First-principles data

vdW-DF2 run on (112̄0) Ru₂Rh₂Co₃ surface [#160], 3.9-Å-thick slab finished: vacuum work function = 4.8 eV
rVV10 run on Zr₄SnSe₁₀ [#12] finished: enthalpy of formation = -1.1 eV atom⁻¹
GGA-PBEsol run on MnRu₂As [#225], neutral Ru antisite on the Mn site (RuMn), 32-site supercell, all Δμ = 0 relative to the elemental phases finished: formation energy E_f = 1.6 eV
MACE-MPA-0 (machine-learned potential) run on Al3GaBP5 [Cm] finished: VRH shear modulus G = 44.57 GPa, VRH Young's modulus = 115.1 GPa, largest normal-mode wavenumber at the simulation cell's Brillouin-zone center = 518.1 cm⁻¹, alloy formation enthalpy from the Imm2 parent compounds Al₃B₂P₅ and Al₃Ga₂P₅ = 25.32 meV/atom, Hill-averaged Poisson ratio = 0.291, empirical Vickers hardness estimate = 6.731 GPa
HSE run on (100) Ba₃LaO₄ surface [#139], 13.4-Å-thick slab finished: vacuum work function = 2.5 eV
PET-OMat-S (machine-learned potential) run on Pt₂CoPdNi₁₂ [#42] finished: aggregate shear-wave velocity V_S = 2.534 km s⁻¹, Debye temperature derived from elastic moduli = 372.2 K
HSEsol run on Hg2ZnS3 [Cmc21], (010) surface, 3.5 Å film (remark: doubtful: it includes the strain energy of another functional's geometry) finished: surface energy σ = 0.2 J m-2
GGA-PBEsol run on Cu2Cr3TaS8 [R-3m], Cd substituting for Cr, 1 in 6 (remark: not the ground state) finished: substitution energy = 1.5 eV
GGA-PBEsol run on Cu6BiPS8 [F-43m] finished: average volume per atom = 18 Å3/atom
BLYP run on Zr₆N₅O [#12] finished: DOS within ~0.4 eV of E_F = 0.358 states/eV per atom
GGA-PBEsol run on K₂AgSb [#63] finished: VRH shear modulus G = 9.96 GPa, VRH Young's modulus = 25.57 GPa, Hill-averaged Poisson ratio = 0.283, speed of sound (longitudinal, polycrystalline) = 2.924 km s⁻¹, aggregate shear-wave velocity V_S = 1.608 km s⁻¹, Debye temperature derived from elastic moduli = 166.1 K
r²SCAN run on W₆CoRh₅ [#1] finished: mean nearest-neighbour (NN) distance of rhodium for a coordination number of 12 = 2.733 Å
MACE-MPA-0 (machine-learned potential) run on IrB₂ (iridium diboride) [#59] (remark: doubtful: it relaxed to a cell whose proportions differ from the given one's by over 8%) finished: bulk modulus K = 285 GPa
HSE run on thortveitite-type scandium pyrogermanate, Cd replacing Sc (CdSc), sublattice concentration 1/6 finished: calculated maximum gap around the Fermi energy = 4.973 eV, calculated energy separation between the highest filled and lowest empty states = 0.514 eV, total spin moment m_s of the cell = 1 μB, maximum local spin moment = 0.196 μB
r²SCAN run on (010) Ni₃Sb₂As₂ surface [#14], 15.9-Å-thick slab finished: surface energy σ = 0.8 J m-2
r²SCAN run on BaCd, (110) film, thickness ≈ 9 Å finished: DOS within ~0.2 eV of E_F = 0.931 states/eV per atom
DFT-LDA run on Na₃MoCl₆ (sodium hexachloromolybdate(III)) [#163], vanadium replacing Mo, sublattice concentration 1/4 (remark: doubtful: it includes the strain energy of another functional's geometry) finished: substitution energy = -1.7 eV
r2SCAN+rVV10 run on Mg₃Cd₃S₂Se₄ [#8], neutral missing Mg atom (VMg) (site 2 of 3), 36-site supercell, all Δμ = 0 relative to the elemental phases finished: formation energy E_f = 5.8 eV
r2SCAN+rVV10 run on In₃GaAl₃P₇ [#44], Pb replacing In (PbIn) (site 1 of 3), sublattice concentration 1/6 finished: calculated maximum gap around the Fermi energy = 0.772 eV, calculated energy separation between the highest filled and lowest empty states = 0.000 eV
PET-OMat-S (machine-learned potential) run on (110) TiV₅ surface [#12], 14.5-Å-thick slab finished: surface energy σ = 2.3 J m-2
HSE run on Cd4SSe3 [P3m1], Ga substituting for Cd (site 3 of 8), 1 in 24 (remark: doubtful) finished: calculated maximum gap around the Fermi energy = 1.027 eV, total spin moment m_s of the cell = 0.000 μB, maximum local spin moment = 0.000 μB
GGA-PBEsol run on Fr₂VOF₅ [#107] (remark: without LO-TO splitting) finished: top zone-centre optical mode = 941 cm⁻¹
DFT-LDA run on Sc₄AsTe₃ [#139], Br replacing Te (BrTe) (site 1 of 2), sublattice concentration 1/12 finished: DOS within ~0.4 eV of E_F = 0.672 states/eV per atom
r²SCAN run on (112̄0) Co₂AgCu surface [#166], 3.9-Å-thick slab finished: DOS within ~0.2 eV of E_F = 0.695 states/eV per atom, spin polarisation in the vicinity of the Fermi level = -60.42 %, maximum local spin moment = 2.101 μB